Formula  Space group  Case  Functional  Remark  Result
monoclinic HfO2  P21/c  Fe on Hf's site, net spin 5 μB at charge -1 and 4 μB at charge -2  DFT-HSE06  the host also self-traps holes; such values missed their lab check  emission width at 0 K (hole capture at charge -2) 0.55 eV
4H-SiC  P63mc  vacancy of C next to a vacancy of Si, on the quasi-cubic site of C and the quasi-cubic site of Si, net spin 1 μB at charge -1 and 0 μB at charge -2, in a metastable form at charge -2  DFT-HSE06  such values missed their lab check  emission width at 0 K (hole capture at charge -2) 0.35 eV
beta-Si3N4  -  bismuth-on-silicon substitution (Bi_{Si}), net spin 1 μB at charge 0 and 0 μB at charge -1, in a metastable form at charge 0  HISS  it has rearranged away from the named sites; one charge is never the lowest (negative U); such values missed their lab check  emission width at 0 K (electron capture at charge 0) 0.69 eV; emission width at 0 K (hole capture at charge -1) 0.67 eV